Computed values

Task: estimate the HISS result for a C vacancy next to an interstitial H atom (V_C–H_i) in 4H-SiC [P63mc, No. 186] (h configuration on the C sublattice, M(q = +2) = 1 μ_B, M(q = +1) = 0 μ_B, with the q = +1 state metastable) (remark: one charge is never the lowest (negative U); other motions may carry the capture; such barriers missed their lab check, and real ones can be far lower).
Answer: activation barrier for capture of an electron at charge +2, Marcus model 1.05 eV

Q: What does HSE06 give for Cd replacing Mg (CdMg) in rock-salt MgO (total spin moment of 1 μB in the +1 charge state and 0 μB in the 0 charge state) (remark: from an extrapolated curve; such barriers missed their lab check, and real ones can be far lower)?
A: The hole capture barrier from Marcus theory (initial charge state 0) is 0.09 eV.

Task: estimate the HISS result for C on Si's site next to a vacancy of O in α-quartz SiO2 [P3221] (net spin 0 μB at charge -2 and 1 μB at charge -3, in a metastable form at charge -2) (remark: it has rearranged away from the named sites; an unsure charge correction; one vibration describes it poorly; from an extrapolated curve; such barriers missed their lab check, and real ones can be far lower).
Answer: activation barrier for capture of an electron at charge -2, Marcus model 0.62 eV

Q: What does HSE06 give for Y replacing Zr next to an O vacancy (YZr–VO) in ZrHfO4 [Pc, No. 7] (O site, 1 Hf + 2 Zr neighbours at a mean 2.11 Å, net moment 0 μB at charge -1 and 1 μB at charge -2, metastable form at charge -1) (remark: one charge is never the lowest (negative U); the pair isn't bound at some charges; from an extrapolated curve; such barriers missed their lab check, and real ones can be far lower)?
A: The activation barrier for capture of an electron at charge -1, Marcus model is 0.08 eV.

Task: estimate the DD-r2SCAN result for Co on Ti's site in anatase TiO2 [I41/amd] (net spin 4 μB at charge -1 and 3 μB at charge -2) (remark: such barriers missed their lab check, and real ones can be far lower).
Answer: activation barrier for capture of an electron at charge -1, Marcus model 0.10 eV

Task: estimate the HSE06 result for Co on Ga's site in beta-Ga2O3 [C2/m] (on the Ga site with 6 O neighbours at a mean 2.00 Å, net spin 2 μB at charge 0 and 3 μB at charge -1, in a metastable form at charge 0) (remark: a lower electronic state was found; the host also self-traps holes; such barriers missed their lab check, and real ones can be far lower).
Answer: hole capture barrier from Marcus theory (initial charge state -1) 0.20 eV

Q: What does HSE06 give for Sc replacing Hf next to an O vacancy (ScHf–VO) in monoclinic HfO2 (O site in a shell of 4 Hf, mean radius 2.20 Å, charge states 0 and -1 with net moments of 1 μB and 0 μB respectively, the 0 state being metastable) (remark: the host also self-traps holes; such barriers missed their lab check, and real ones can be far lower)?
A: The hole capture barrier from Marcus theory (initial charge state -1) is 2.30 eV.